Calculated properties

1. rutile germanium dioxide, point defect W_{Ge}, spin-polarized, total moment 1 μB at charge state +1 and 2 μB at charge state 0: HISS (remark: such barriers missed their lab check, and real ones can be far lower) classical electron capture barrier at charge +1 from the configuration coordinate diagram 0.02 eV, Marcus-theory energy barrier to electron capture, initial charge +1 0.02 eV, classical barrier to hole trapping by the defect in charge state 0, from configuration-coordinate curves 2.30 eV, Marcus barrier height for hole trapping at the defect with charge 0 2.27 eV
2. 3C-gallium phosphide, point defect Sb_{Ga}, spin-polarized, total moment 0 μB at charge state 0 and 1 μB at charge state -1: DD-r2SCAN (remark: from an extrapolated curve; such barriers missed their lab check, and real ones can be far lower) classical electron capture barrier at charge 0 from the configuration coordinate diagram 0.02 eV, Marcus-theory energy barrier to electron capture, initial charge 0 0.01 eV
3. wurtzite aluminum nitride [P63mc], point defect Au_{Al}, spin-polarized, total moment 3 μB at charge state +1 and 2 μB at charge state 0: r2SCAN meta-GGA (remark: such barriers missed their lab check, and real ones can be far lower) classical barrier to hole trapping by the defect in charge state 0, from configuration-coordinate curves 0.04 eV, Marcus barrier height for hole trapping at the defect with charge 0 0.04 eV
4. HfO2 [Pca21], N on O's site, on the O site with 4 Hf neighbours at a mean 2.18 Å, net spin 0 μB at charge +7 and 1 μB at charge +6: DD-r2SCAN (remark: it has rearranged away from the named sites; a lower electronic state was found; one charge is never the lowest (negative U); an unsure charge correction; the carrier changes its orbital on the way; one vibration describes it poorly; a lower structure may be missing; from an extrapolated curve; such barriers missed their lab check, and real ones can be far lower) classical electron capture barrier at charge +7 from the configuration coordinate diagram 0.01 eV
5. HZO [Pc], point defect N_{i}, spin magnetic moments of 1 and 0 μB in charge states +4 and +3, respectively, metastable in charge state +4: DD-r2SCAN (remark: one charge is never the lowest (negative U); the host also self-traps holes; from an extrapolated curve; such barriers missed their lab check, and real ones can be far lower) classical barrier to hole trapping by the defect in charge state +3, from configuration-coordinate curves 0.09 eV, Marcus barrier height for hole trapping at the defect with charge +3 0.10 eV
6. monoclinic ZrO2 [P21/c], Pd on Zr's site, net spin 1 μB at charge -3 and 0 μB at charge -4: DD-r2SCAN (remark: it has rearranged away from the named sites; a lower electronic state was found; one vibration describes it poorly; such barriers missed their lab check, and real ones can be far lower) classical electron capture barrier at charge -3 from the configuration coordinate diagram 0.55 eV, Marcus-theory energy barrier to electron capture, initial charge -3 0.12 eV
7. zinc-blende SiGe [F-43m], P on Si's site next to a vacancy of Si, an ordered alloy, net spin 1 μB at charge -2 and 0 μB at charge -3: DD-r2SCAN (remark: the same atoms are lower as another defect; such barriers missed their lab check, and real ones can be far lower) classical electron capture barrier at charge -2 from the configuration coordinate diagram 0.02 eV, Marcus-theory energy barrier to electron capture, initial charge -2 0.01 eV, Marcus barrier height for hole trapping at the defect with charge -3 1.73 eV
8. alpha-quartz silica, S_{O}-Sn_{Si} pair, spin magnetic moments of 1 and 0 μB in charge states +3 and +2, respectively, metastable in charge state +2: HSE06 hybrid DFT (remark: it has rearranged away from the named sites; one charge is never the lowest (negative U); an unsure charge correction; such barriers missed their lab check, and real ones can be far lower) classical barrier to hole trapping by the defect in charge state +2, from configuration-coordinate curves 0.00 eV, Marcus barrier height for hole trapping at the defect with charge +2 0.00 eV
9. germanium-I, S_{Ge}-V_{Ge} pair, spin-polarized, total moment 1 μB at charge state -1 and 0 μB at charge state -2: HISS (remark: such barriers missed their lab check, and real ones can be far lower) classical electron capture barrier at charge -1 from the configuration coordinate diagram 0.08 eV, Marcus-theory energy barrier to electron capture, initial charge -1 0.13 eV, Marcus barrier height for hole trapping at the defect with charge -2 0.52 eV
10. sphalerite (zinc sulfide), point defect Ge_{Zn}, spin-polarized, total moment 0 μB at charge state +2 and 1 μB at charge state +1: r2SCAN meta-GGA (remark: from an extrapolated curve; such barriers missed their lab check, and real ones can be far lower) classical electron capture barrier at charge +2 from the configuration coordinate diagram 0.28 eV
11. bromellite (beryllium oxide), point defect V_{O}, spin-polarized, total moment 0 μB at charge state -2 and 1 μB at charge state -3: r2SCAN meta-GGA (remark: a lower electronic state was found; one charge is never the lowest (negative U); one vibration describes it poorly; such barriers missed their lab check, and real ones can be far lower) classical electron capture barrier at charge -2 from the configuration coordinate diagram 0.22 eV, Marcus-theory energy barrier to electron capture, initial charge -2 0.22 eV
12. wurtzite zinc oxide, point defect As_{O}, spin-polarized, total moment 2 μB at charge state +1 and 1 μB at charge state 0: DD-r2SCAN (remark: the carrier changes its orbital on the way; from an extrapolated curve; such barriers missed their lab check, and real ones can be far lower) classical electron capture barrier at charge +1 from the configuration coordinate diagram 0.32 eV, classical barrier to hole trapping by the defect in charge state 0, from configuration-coordinate curves 0.49 eV
13. hexagonal lanthanum oxide, vanadium substitutional on La, spin-polarized, total moment 0 μB at charge state +2 and 1 μB at charge state +1: HISS (remark: from an extrapolated curve; such barriers missed their lab check, and real ones can be far lower) classical electron capture barrier at charge +2 from the configuration coordinate diagram 0.58 eV
14. monoclinic IGZO [P2/m], Al_{Ga}-F_{i} pair, cation-ordered cell, M = 1 μB at charge 0, M = 0 μB at charge -1: DD-r2SCAN (remark: the carrier changes its orbital on the way; such barriers missed their lab check, and real ones can be far lower) classical electron capture barrier at charge 0 from the configuration coordinate diagram 0.17 eV, Marcus-theory energy barrier to electron capture, initial charge 0 0.22 eV, Marcus barrier height for hole trapping at the defect with charge -1 0.01 eV
15. 4H-silicon carbide, Mg_{Si}-C_{i} pair, at the k site of Si, total magnetic moment 1 μ_B for q = -1 and 0 μ_B for q = -2: DD-r2SCAN (remark: such barriers missed their lab check, and real ones can be far lower) classical electron capture barrier at charge -1 from the configuration coordinate diagram 0.05 eV, Marcus-theory energy barrier to electron capture, initial charge -1 0.04 eV, Marcus barrier height for hole trapping at the defect with charge -2 2.23 eV
16. wurtzite gallium nitride, F_{N}-S_{N} pair, spin magnetic moments of 0 and 1 μB in charge states +3 and +2, respectively, metastable in charge state +3: r2SCAN meta-GGA (remark: one charge is never the lowest (negative U); the pair isn't bound at some charges; one vibration describes it poorly; from an extrapolated curve; such barriers missed their lab check, and real ones can be far lower) classical electron capture barrier at charge +3 from the configuration coordinate diagram 0.04 eV, Marcus-theory energy barrier to electron capture, initial charge +3 0.04 eV, Marcus barrier height for hole trapping at the defect with charge +2 0.00 eV